First-principles data

harmonic transition-state theory on RPBE//rev-vdW-DF2 gives the dissociation of adsorbed HCHO into adsorbed CH<sub>2</sub> and O on Mo(110) a log10 of the forward rate constant in s⁻¹ (200 °C) of 9.1, a log10 of the forward rate constant in s⁻¹ (300 °C) of 9.9, a log10 of the forward rate constant in s⁻¹ (400 °C) of 10.4, a log10 of the backward rate constant in s⁻¹ (300 °C, per site at unit coverages) of -4.8 and a log10 of the reaction probability per collision from the gas (300 °C) of 0.0.
harmonic transition-state theory on rev-vdW-DF2 predicts that the dissociation of adsorbed CHCHCO into adsorbed CCHCO and H on Ru(0001) (remark: this method missed its lab check on barriers) has a log10 of the forward rate constant in s⁻¹ (200 °C) of 10.2, a log10 of the forward rate constant in s⁻¹ (300 °C) of 10.8, a log10 of the forward rate constant in s⁻¹ (400 °C) of 11.1 and a log10 of the backward rate constant in s⁻¹ (300 °C, per site at unit coverages) of 8.2.
harmonic transition-state theory on RPBE//rev-vdW-DF2 gives the reaction SiHF2* → SiHF* + F* on Ir(111) a log10 of the forward rate constant in s⁻¹ (200 °C) of -3.7, a log10 of the forward rate constant in s⁻¹ (300 °C) of -1.0, a log10 of the forward rate constant in s⁻¹ (400 °C) of 1.0 and a log10 of the backward rate constant in s⁻¹ (300 °C, per site at unit coverages) of 8.7.
harmonic transition-state theory on optB88-vdW//rev-vdW-DF2 gives the reaction SiCl2* → SiCl* + Cl* on Si-terminated C49-TiSi2(021) (axes a < c < b) (remark: the same calculation in rev-vdW-DF2 missed its lab check on barriers) a log10 of the forward rate constant in s⁻¹ (200 °C) of 7.7, a log10 of the forward rate constant in s⁻¹ (300 °C) of 8.5, a log10 of the forward rate constant in s⁻¹ (400 °C) of 9.1, a log10 of the backward rate constant in s⁻¹ (300 °C, per site at unit coverages) of 3.3 and a log10 of the reaction probability per collision from the gas (300 °C) of 0.0.
harmonic transition-state theory on optB88-vdW//rev-vdW-DF2 gives the elementary step SiCl<sub>2</sub>OC(CH<sub>3</sub>)(CHC(CH<sub>3</sub>)(O))* → SiClOC(CH<sub>3</sub>)(CHC(CH<sub>3</sub>)(O))* + Cl* over the Si-terminated CoSi<sub>2</sub>(111) slab (remark: the same calculation in rev-vdW-DF2 missed its lab check on barriers) a log10 of the forward rate constant in s⁻¹ (200 °C) of 11.8, a log10 of the forward rate constant in s⁻¹ (300 °C) of 12.1, a log10 of the forward rate constant in s⁻¹ (400 °C) of 12.2 and a log10 of the backward rate constant in s⁻¹ (300 °C, per site at unit coverages) of 13.1.
harmonic transition-state theory on r2SCAN+rVV10//rev-vdW-DF2 gives CNH* → CN* + H* on the Mo/Si-terminated (110) surface of tetragonal MoSi<sub>2</sub> (remark: the same calculation in rev-vdW-DF2 missed its lab check on barriers) a log10 of the forward rate constant in s⁻¹ (200 °C) of 1.7, a log10 of the forward rate constant in s⁻¹ (300 °C) of 3.8, a log10 of the forward rate constant in s⁻¹ (400 °C) of 5.3 and a log10 of the backward rate constant in s⁻¹ (300 °C, per site at unit coverages) of 4.9.
harmonic transition-state theory on optB88-vdW//rev-vdW-DF2 gives the reaction Rh(C2H4)2(Cp)* → Rh(cyclo[CCHCHCHCH])(C2H4)2* + H* on Rh(111) precovered with 1.9 (Cp) per nm² (surface cell area 1.57 nm²) (remark: the same calculation in rev-vdW-DF2 missed its lab check on clean surfaces' barriers; may be too fast, as any rise to the separated fragments isn't counted) a log10 of the forward rate constant in s⁻¹ (200 °C) of 9.4, a log10 of the forward rate constant in s⁻¹ (300 °C) of 10.0 and a log10 of the forward rate constant in s⁻¹ (400 °C) of 10.5.
harmonic transition-state theory on optB88-vdW//rev-vdW-DF2 predicts that the surface dissociation step RhF<sub>3</sub>* + * → RhF<sub>2</sub>* + F* on Al/Rh-terminated RhAl(110) (remark: the same calculation in rev-vdW-DF2 missed its lab check on barriers) has a log10 of the forward rate constant in s⁻¹ (200 °C) of 8.2, a log10 of the forward rate constant in s⁻¹ (300 °C) of 9.0, a log10 of the forward rate constant in s⁻¹ (400 °C) of 9.5 and a log10 of the backward rate constant in s⁻¹ (300 °C, per site at unit coverages) of -0.4.
harmonic transition-state theory on rev-vdW-DF2 gives the reaction AlH2(N(CH3)3)* → AlH(N(CH3)3)* + H* on Al-terminated Al3Ti(110) (remark: this method missed its lab check on barriers) a log10 of the forward rate constant in s⁻¹ (200 °C) of 9.3, a log10 of the forward rate constant in s⁻¹ (300 °C) of 10.0, a log10 of the forward rate constant in s⁻¹ (400 °C) of 10.5 and a log10 of the backward rate constant in s⁻¹ (300 °C, per site at unit coverages) of 11.2.
harmonic transition-state theory on RPBE//rev-vdW-DF2 predicts that the reaction Ta(N(CH3)2)3(NH)* → Ta(N(CH3)2)3* + NH* on N-terminated ε-TaN(10-11) (remark: the saddle has no imaginary mode on a rigid slab) has a log10 of the forward rate constant in s⁻¹ (200 °C) of -1.3, a log10 of the forward rate constant in s⁻¹ (300 °C) of 1.1, a log10 of the forward rate constant in s⁻¹ (400 °C) of 2.7 and a log10 of the backward rate constant in s⁻¹ (300 °C, per site at unit coverages) of 0.7.
harmonic transition-state theory on optB88-vdW//rev-vdW-DF2 predicts that the formation of MoO(NH)Cl<sub>2</sub>* and OH* from MoO(NH)(OH)Cl<sub>2</sub>* on the Mo/N-terminated (001) facet of β-phase Mo<sub>2</sub>N (remark: the same calculation in rev-vdW-DF2 missed its lab check on barriers) has a log10 of the forward rate constant in s⁻¹ (200 °C) of 6.9, a log10 of the forward rate constant in s⁻¹ (300 °C) of 7.9, a log10 of the forward rate constant in s⁻¹ (400 °C) of 8.7 and a log10 of the backward rate constant in s⁻¹ (300 °C, per site at unit coverages) of 5.0.
harmonic transition-state theory on RPBE//rev-vdW-DF2 gives the reaction AlH(CH3)* → AlH* + CH3* on Al/Ni-terminated NiAl(110) a log10 of the forward rate constant in s⁻¹ (200 °C) of -1.1, a log10 of the forward rate constant in s⁻¹ (300 °C) of 1.2, a log10 of the forward rate constant in s⁻¹ (400 °C) of 2.8 and a log10 of the backward rate constant in s⁻¹ (300 °C, per site at unit coverages) of 11.5.
harmonic transition-state theory on rev-vdW-DF2 gives the surface reaction Al(C<sub>2</sub>H<sub>5</sub>)<sub>3</sub>I* → Al(C<sub>2</sub>H<sub>5</sub>)<sub>3</sub>* + I* on the Al-terminated γ-TiAl(110) surface (remark: this method missed its lab check on barriers; only an estimate, as no saddle converged; further bonds break past the saddle) a log10 of the forward rate constant in s⁻¹ (200 °C) of 9.3, a log10 of the forward rate constant in s⁻¹ (300 °C) of 9.9, a log10 of the forward rate constant in s⁻¹ (400 °C) of 10.3 and a log10 of the backward rate constant in s⁻¹ (300 °C, per site at unit coverages) of 9.2.
harmonic transition-state theory on rev-vdW-DF2 predicts that the reaction CoCl* → Co* + Cl* on Al/Co-terminated CoAl(110) (remark: this method missed its lab check on barriers; the program warned about an electronic state) has a log10 of the forward rate constant in s⁻¹ (200 °C) of 7.5, a log10 of the forward rate constant in s⁻¹ (300 °C) of 8.4, a log10 of the forward rate constant in s⁻¹ (400 °C) of 8.9 and a log10 of the backward rate constant in s⁻¹ (300 °C, per site at unit coverages) of 8.6.
harmonic transition-state theory on optB88-vdW//rev-vdW-DF2 predicts that the reaction CH3CHC* → CH2CHC* + H* on Si-terminated NiSi2(111) (remark: the same calculation in rev-vdW-DF2 missed its lab check on barriers) has a log10 of the forward rate constant in s⁻¹ (200 °C) of 3.2, a log10 of the forward rate constant in s⁻¹ (300 °C) of 5.0, a log10 of the forward rate constant in s⁻¹ (400 °C) of 6.2 and a log10 of the backward rate constant in s⁻¹ (300 °C, per site at unit coverages) of 4.7.